[r2SCAN meta-GGA] Si3B22C4 [P1, #1], (11-1) slab (remark: may be polar): surface energy = 2.92 J/m2
[r2SCAN meta-GGA] CuCo3La2Ge4 [P-4m2, #115], (101) slab: surface energy = 1.45 J/m2